H₂O₂ adsorbate on Pt(111)
functional: rev-vdW-DF2
remark: some starts fell apart, so it may be short-lived
smallest bond length between O of the adsorbate and Pt of the surface: 2.32 Å
longest O-H bond length in the adsorbate: 1.00 Å
intra-adsorbate O–O bond length: 1.47 Å

the reaction RuF5* → RuF4* + F* on Ru(0001) precovered with 13.8 Al per nm², 1.02 nm² cell
functional: harmonic transition-state theory on r2SCAN+rVV10//rev-vdW-DF2
remark: the same calculation in rev-vdW-DF2 missed its lab check on clean surfaces' barriers; an adsorbed state may be short-lived; it may split as it lands; may be too fast, as any rise to the separated fragments isn't counted; further bonds break past the saddle
log10(k_1/s⁻¹), forward step, T = 200 °C: 12.2
log10(k_1/s⁻¹), forward step, T = 300 °C: 12.4
log10(k_1/s⁻¹), forward step, T = 400 °C: 12.5